DFT results

compound; symmetry; system; functional; remark; result
HfTeSe4; C2/m; freestanding sheet, 1-layer-thick film; optB88-vdW; -; cleavage energy 0.4 J m-2
CaRhSn2; Cmcm; (001) surface, 14.9 Å film; SCAN+rVV10; -; workfunction 4.1 eV
SnCu2Sc2; P4/mbm; -; PET-MAD-S 1.6 (machine-learned potential); -; volume 18 Å^3/atom
MnCsAs; P4/nmm; substitutional aluminum impurity at the manganese site (Al_Mn), 1 out of 8; PBEsol; doubtful: the cell's symmetry or starting geometry may have kept it from a lower structure; substitutional energy -0.4 eV
Cd6S5O; R3; -; HSE06; -; "density ρ 4.948 g cm⁻³; mean nearest-neighbour (NN) spacing 2.408 angstrom; unit cell dimension a 7.064 angstrom; unit-cell edge length c 19.82 angstrom; mean interatomic distance between oxygen and its 4 nearest neighbouring atoms 2.250 angstrom; mean interatomic distance between sulfur and its 4 nearest neighbouring atoms 2.548 angstrom"
Si; Ia-3; Ag substituting for Si, 1 in 64; r²SCAN; -; "unit cell dimension a 6.648 angstrom; average distance from the impurity site to the 4 nearest atoms 2.479 angstrom; relative variation of the volume per atom 0.026 %"
WTa10; C2/m; (001)-oriented surface, d_slab = 18.5 Å; PBEsol; -; calculated VBM–CBM gap 0.0 eV
TiZrSe4; P2/m; -; SOGGA11; -; DOS near EF (about ±0.4 eV) 0.241 states/eV per atom
Mg2Cd3Te5; R3m; (11-20) surface, 9.2 Å film; r²SCAN; -; VBM depth below vacuum 5.8 eV
BaLiBO₃; No. 14; Zn on the B site, 1 of 8 replaced; r²SCAN+rVV10; -; "net magnetic moment of the simulation cell (spin only) 1 μ_B; largest local magnetic moment (spin contribution) 0.311 μ_B"
Pb4CdS5; I4/m; (001) surface, 8.8 Å film; HISS; -; VBM depth below vacuum 5.2 eV
SnGe3Se4S4; P1; -; SevenNet-l3i5+D3(BJ) (machine-learned potential); -; volume 26 Å^3/atom
InPt9Ta2; P4/mmm; neutral platinum-site vacancy (V_Pt) (site 2 of 4), supercell of 24 atoms; r²SCAN; -; "average outward breathing displacement of the defect's nearest neighbours -0.049 angstrom; max. displacement of host atoms 0.081 angstrom"
CuCa2F8; C2/m; (100)-oriented surface, d_slab = 8.9 Å; r²SCAN; -; calculated VBM–CBM gap 0.7 eV
Hg4CdTe5; I-4m2; -; LDA; doubtful: it includes the strain energy of another functional's geometry; E_f -0.2 eV atom⁻¹
zinc oxide; I4cm; (110)-oriented surface, d_slab = 4.5 Å; LDA; doubtful: it includes the strain energy of another functional's geometry; surface energy γ 1.2 J m-2
ZrSe5; Cmcm; -; rev-vdW-DF2; -; E_f -0.7 eV atom⁻¹
CoCu3In6; P3m1; neutral Co interstitial, 30-atom cell; r²SCAN+rVV10; -; "DOS near EF (about ±0.4 eV) 0.311 states/eV per atom; degree of spin polarisation around EF -6.74 %; net magnetic moment of the simulation cell (spin only) 2.768 μ_B; largest local magnetic moment (spin contribution) 1.479 μ_B"
Ge3Te4; R-3m; substitutional tin impurity at the germanium site (Sn_Ge) (site 1 of 2), 1 out of 12; r²SCAN+rVV10; -; DOS near EF (about ±0.4 eV) 0.501 states/eV per atom
Ba6SSe5; C2/m; -; DD-r²SCANH; -; "calculated largest gap near EF 3.580 eV; calculated gap between the highest occupied and lowest unoccupied levels 3.580 eV"
zirconium tetrafluoride; I41/amd; substitutional bismuth impurity at the zirconium site (Bi_Zr), 1 out of 8; PBEsol; -; "calculated largest gap near EF 4.527 eV; calculated gap between the highest occupied and lowest unoccupied levels 0.251 eV"
RhCa2F8; C2/m; (001)-oriented surface, d_slab = 4.2 Å; HSE06; -; calculated VBM–CBM gap 2.4 eV
Ni5As; C2/m; substitutional zinc impurity at the arsenic site (Zn_As), 1 out of 6; r²SCAN; -; "DOS near EF (about ±0.4 eV) 1.036 states/eV per atom; degree of spin polarisation around EF -49.39 %; net magnetic moment of the simulation cell (spin only) 11.94 μ_B; largest local magnetic moment (spin contribution) 0.667 μ_B"
Y2Rh2Zn; Immm; (100) surface, 10.2 Å film; r²SCAN; -; surface energy γ 1.5 J m-2